First-principles data

- monoclinic hafnium oxide (space group P2<sub>1</sub>/c), interstitial H next to a Zr dopant on a Hf site, net spin 0 μB at charge +1 and 1 μB at charge 0: HSE06 + one-dimensional multiphonon theory (remark: one charge is never the lowest (negative U); from an extrapolated curve; near or past the s-wave limit, so it only shows fast capture; such values missed their lab check badly, and real capture can be far faster) direct multiphonon electron capture cross-section at 300 K, charge state +1 6.8e-13 cm², direct multiphonon electron capture cross-section at 150 K, charge state +1 1.5e-12 cm², direct multiphonon electron capture cross-section at 450 K, charge state +1 4.2e-13 cm², C<sub>n</sub> (300 K, direct multiphonon capture, defect charge q = +1 before capture) 6.4e-06 cm³/s, E<sub>a</sub> of the electron capture cross section around 300 K, defect initially in charge state +1 -0.03 eV
- gallium nitride, N monovacancy next to a Li dopant on a Ga site, net spin 1 μB at charge 0 and 0 μB at charge -1, in a metastable form at charge -1: DD-r²SCAN + one-dimensional multiphonon theory with HSE06 coupling (remark: one charge is never the lowest (negative U); from an extrapolated curve; near or past the s-wave limit, so it only shows fast capture; such values missed their lab check badly, and real capture can be far faster) σ<sub>p</sub>(T = 300 K) for direct multiphonon capture of a hole at a defect of charge -1 3.7e-15 cm²
- 4H-silicon carbide, interstitial Ni, net spin 1 μB at charge +1 and 0 μB at charge 0: HISS + one-dimensional multiphonon theory with HSE06 coupling (remark: the carrier changes its orbital on the way; from an extrapolated curve; near or past the s-wave limit, so it only shows fast capture; such values missed their lab check badly, and real capture can be far faster) σ<sub>p</sub>(T = 300 K) for direct multiphonon capture of a hole at a defect of charge 0 3.2e-16 cm²
- β-silicon nitride (space group P6<sub>3</sub>/m), Bi dopant on a Si site, net spin 0 μB at charge -1 and 1 μB at charge -2: r²SCAN + one-dimensional multiphonon theory with HSE06 coupling (remark: it has rearranged away from the named sites; other routes probably dominate; such values missed their lab check badly, and real capture can be far faster) direct multiphonon electron capture cross-section at 300 K, charge state -1 1.4e-20 cm²
- diamond cubic Si (space group Fd-3m), Au on Si's site next to C on Si's site, net spin 0 μB at charge +1 and 1 μB at charge 0: HSE06 + one-dimensional multiphonon theory (remark: such values missed their lab check badly, and real capture can be far faster) σ<sub>p</sub>(T = 300 K) for direct multiphonon capture of a hole at a defect of charge 0 3e-15 cm², σ<sub>p</sub>(T = 150 K) for direct multiphonon capture of a hole at a defect of charge 0 1.4e-15 cm², σ<sub>p</sub>(T = 450 K) for direct multiphonon capture of a hole at a defect of charge 0 4.4e-15 cm², C<sub>p</sub> (300 K, direct multiphonon capture, defect charge q = 0 before capture) 4.7e-08 cm³/s, E<sub>a</sub> of the hole-capture cross-section σ<sub>p</sub>(T) around 300 K (initial charge state q = 0) 0.03 eV
- IGZO (space group P2/m), Zn monovacancy, with its cations ordered, net spin 1 μB at charge -1 and 0 μB at charge -2: HSE06 + one-dimensional multiphonon theory (remark: one charge is never the lowest (negative U); the carrier changes its orbital on the way; from an extrapolated curve; near or past the s-wave limit, so it only shows fast capture; such values missed their lab check badly, and real capture can be far faster) σ<sub>p</sub>(T = 300 K) for direct multiphonon capture of a hole at a defect of charge -2 6.3e-13 cm², σ<sub>p</sub>(T = 150 K) for direct multiphonon capture of a hole at a defect of charge -2 1.1e-12 cm², σ<sub>p</sub>(T = 450 K) for direct multiphonon capture of a hole at a defect of charge -2 4.8e-13 cm², C<sub>p</sub> (300 K, direct multiphonon capture, defect charge q = -2 before capture) 5.2e-06 cm³/s, E<sub>a</sub> of the hole-capture cross-section σ<sub>p</sub>(T) around 300 K (initial charge state q = -2) -0.02 eV